Computed values

Boltzmann equation in r2SCAN predicts that Ti2NbTl [P4/mmm] (temperature: 300) has a mean relative spectral width of the phonon modes at 300 K from Boltzmann transport theory at the r²SCAN level of 0.76 % and a Wigner coherence term as a fraction of the total lattice thermal conductivity at 300 K (r2SCAN, Boltzmann transport) of 0.78 %.